[HSE06@PBE] SiSe2 [#72]: calculated largest spacing between adjacent energy levels near the Fermi level = 2.384 eV, calculated highest occupied to lowest unoccupied eigenvalue gap = 2.384 eV; vs measured: SiSe2 (phase not stated): band gap = 2.4 eV
[DFT-r2SCAN] CdZn2Te3 (cadmium zinc telluride) [#156], neutral fluorine interstitial (F_i), simulation box of 24 atoms: calculated largest spacing between adjacent energy levels near the Fermi level = 1.437 eV, calculated highest occupied to lowest unoccupied eigenvalue gap = 0.000 eV
[HSE06@PBE] KAs4O6Cl [P6/mmm], Si substituting for As, 1 in 12: calculated largest spacing between adjacent energy levels near the Fermi level = 2.799 eV, calculated highest occupied to lowest unoccupied eigenvalue gap = 2.799 eV, cell spin magnetic moment = 1 Bohr magnetons, highest spin moment of any atom = 0.264 Bohr magnetons
[HSE06@PBE] HfSnO4 (hafnium tin oxide) [#109], neutral missing oxygen atom (V_O) (next to 2 Hf and 1 Sn), simulation box of 24 atoms: calculated largest spacing between adjacent energy levels near the Fermi level = 2.837 eV, calculated highest occupied to lowest unoccupied eigenvalue gap = 2.837 eV
[PBE0@PBE] Li2SiO3 [#36], neutral missing silicon atom (V_Si), simulation box of 36 atoms: calculated largest spacing between adjacent energy levels near the Fermi level = 3.896 eV, calculated highest occupied to lowest unoccupied eigenvalue gap = 3.241 eV, cell spin magnetic moment = 2 Bohr magnetons, highest spin moment of any atom = 0.560 Bohr magnetons
[PBEsol+U] CdZn3Te4 (cadmium zinc telluride) [#6]: calculated largest spacing between adjacent energy levels near the Fermi level = 1.006 eV, calculated highest occupied to lowest unoccupied eigenvalue gap = 1.006 eV
[rev-vdW-DF2] Mg2CdZnTe4 (magnesium cadmium zinc telluride) [#156], aluminum at the cadmium position (Al_Cd), on 1 of 4 sublattice sites: calculated largest spacing between adjacent energy levels near the Fermi level = 1.261 eV, calculated highest occupied to lowest unoccupied eigenvalue gap = 0.000 eV
[HSE06@PBE] MoSi2-type OsAl2, neutral oxygen interstitial (O_i), -1.6% biaxial strain in the (001) plane, 27-atom supercell (remark: doubtful: the step to a band edge, which was taken from another method's bands, may not hold here): calculated largest spacing between adjacent energy levels near the Fermi level = 0.993 eV, calculated highest occupied to lowest unoccupied eigenvalue gap = 0.993 eV
[DFT-r2SCAN] Ga2InN3 (gallium indium nitride) [#156], germanium at the indium position (Ge_In), on 1 of 4 sublattice sites: calculated largest spacing between adjacent energy levels near the Fermi level = 1.183 eV, calculated highest occupied to lowest unoccupied eigenvalue gap = 0.000 eV
[HSEsol] SiGe [#164], neutral germanium on the silicon site (Ge_Si), simulation box of 36 atoms: calculated largest spacing between adjacent energy levels near the Fermi level = 0.769 eV, calculated highest occupied to lowest unoccupied eigenvalue gap = 0.769 eV; vs measured: Si0.5Ge0.5 (alloy, amorphous): optical gap = 1.43 eV (film, hydrogenated a-Si,Ge:H, about 50 at.% Ge, magnetron sputtered, Tauc plot)
[r2SCAN0] Ag4Ga4S6TeSe [#1]: calculated largest spacing between adjacent energy levels near the Fermi level = 2.721 eV, calculated highest occupied to lowest unoccupied eigenvalue gap = 2.721 eV
[DFT-HSE06] AlIn3Se4 (aluminum indium selenide), tin at the indium position (Sn_In) (site 2 of 3) in a sheet, on 1 of 9 sublattice sites: calculated largest spacing between adjacent energy levels near the Fermi level = 0.824 eV, calculated highest occupied to lowest unoccupied eigenvalue gap = 0.772 eV, cell spin magnetic moment = 1 Bohr magnetons, highest spin moment of any atom = 0.160 Bohr magnetons
[HSE06@PBE] SrCaSi (strontium calcium silicide) [#62]: calculated largest spacing between adjacent energy levels near the Fermi level = 0.863 eV, calculated highest occupied to lowest unoccupied eigenvalue gap = 0.863 eV
[HSEsol] KCrO2 (potassium chromium oxide) [#12]: calculated largest spacing between adjacent energy levels near the Fermi level = 4.441 eV, calculated highest occupied to lowest unoccupied eigenvalue gap = 4.441 eV, highest spin moment of any atom = 2.494 Bohr magnetons
[HSE06@PBE] Al2AsSb [#156], phosphorus at the arsenic position (P_As), on 1 of 9 sublattice sites: calculated largest spacing between adjacent energy levels near the Fermi level = 1.052 eV, calculated highest occupied to lowest unoccupied eigenvalue gap = 1.052 eV
[DFT-r2SCAN] zinc blende MgTe, antimony at the magnesium position (Sb_Mg), 12.5% Sb-doped: calculated largest spacing between adjacent energy levels near the Fermi level = 0.733 eV, calculated highest occupied to lowest unoccupied eigenvalue gap = 0.000 eV; vs measured: undoped MgTe (zincblende, F-43m): band gap = 3.4 eV (direct, low temperature)
[HSE06@PBE] Al2SeS, sheet: calculated largest spacing between adjacent energy levels near the Fermi level = 2.869 eV, calculated highest occupied to lowest unoccupied eigenvalue gap = 2.869 eV
[HSE06@PBE] CaZnO2 (calcium zinc oxide) [#156], neutral missing oxygen atom (V_O) (site 1 of 6), simulation box of 36 atoms: calculated largest spacing between adjacent energy levels near the Fermi level = 1.922 eV, calculated highest occupied to lowest unoccupied eigenvalue gap = 1.620 eV
[SCAN] HfSn3O8 (hafnium tin oxide) [#47]: calculated largest spacing between adjacent energy levels near the Fermi level = 2.248 eV, calculated highest occupied to lowest unoccupied eigenvalue gap = 2.248 eV
[DFT-HSE06] Al3GaP4 (aluminum gallium phosphide) [#215], neutral missing aluminum atom (V_Al), simulation box of 32 atoms (remark: doubtful): calculated largest spacing between adjacent energy levels near the Fermi level = 1.124 eV, cell spin magnetic moment = 3 Bohr magnetons, highest spin moment of any atom = 0.304 Bohr magnetons
[DFT-PBEsol] LaY2AlO6 (lanthanum yttrium aluminum oxide) [#146], strontium at the yttrium position (Sr_Y) (site 1 of 2), on 1 of 6 sublattice sites: calculated largest spacing between adjacent energy levels near the Fermi level = 3.942 eV, calculated highest occupied to lowest unoccupied eigenvalue gap = 0.038 eV
[DFT-PBEsol] SiGeO4 [#65]: calculated largest spacing between adjacent energy levels near the Fermi level = 2.452 eV, calculated highest occupied to lowest unoccupied eigenvalue gap = 2.452 eV
[DFT-PBEsol] InAlO3 (indium aluminum oxide) [#155], tin at the indium position (Sn_In), 12.5% Sn-doped: calculated largest spacing between adjacent energy levels near the Fermi level = 2.174 eV, calculated highest occupied to lowest unoccupied eigenvalue gap = 0.000 eV
[HSE06@PBE] cubic BaSnO3: calculated largest spacing between adjacent energy levels near the Fermi level = 2.511 eV, calculated highest occupied to lowest unoccupied eigenvalue gap = 2.511 eV; vs measured: band gap = 3.1 eV (perovskite)
[LAK] GeSi7 [#1], cobalt at the silicon position (Co_Si) (site 3 of 7), on 1 of 28 sublattice sites: calculated largest spacing between adjacent energy levels near the Fermi level = 0.439 eV, calculated highest occupied to lowest unoccupied eigenvalue gap = 0.000 eV
[PBE+D3] CsCl-type CsBr [Pm-3m], Te substituting for Br, 1 in 16: calculated largest spacing between adjacent energy levels near the Fermi level = 3.449 eV, calculated highest occupied to lowest unoccupied eigenvalue gap = 0.000 eV; vs measured: undoped CsBr (Pm-3m): band gap = 7.3 eV
[DFT-PBE] Hf3S4Se2, neutral Se-on-S antisite (site 2 of 4) in a sheet, 27-atom cell: calculated largest spacing between adjacent energy levels near the Fermi level = 0.897 eV, calculated highest occupied to lowest unoccupied eigenvalue gap = 0.897 eV
[PBE+D3(BJ)] TiSn2S4Se2 [#8], chlorine at the selenium position (Cl_Se) (next to 1 Sn and 2 Ti), 16.7% Cl-doped: calculated largest spacing between adjacent energy levels near the Fermi level = 0.255 eV, calculated highest occupied to lowest unoccupied eigenvalue gap = 0.000 eV
[rSCAN] Li4SSe [#166]: calculated largest spacing between adjacent energy levels near the Fermi level = 3.457 eV, calculated highest occupied to lowest unoccupied eigenvalue gap = 3.457 eV
[HSE03] Ca3PbF8 [P4/mmm]: calculated largest spacing between adjacent energy levels near the Fermi level = 5.804 eV, calculated highest occupied to lowest unoccupied eigenvalue gap = 5.804 eV
[PBE+D3(BJ)] RbAuSe (rubidium gold selenide) [#63], neutral gold on the selenium site (Au_Se), +1.6% biaxial strain in the (100) plane, 24-atom supercell: calculated largest spacing between adjacent energy levels near the Fermi level = 0.646 eV, calculated highest occupied to lowest unoccupied eigenvalue gap = 0.070 eV
[DFT-r2SCAN] Ge2PBr, iodine at the bromine position (I_Br) in a sheet, on 1 of 8 sublattice sites: calculated largest spacing between adjacent energy levels near the Fermi level = 1.360 eV, calculated highest occupied to lowest unoccupied eigenvalue gap = 1.360 eV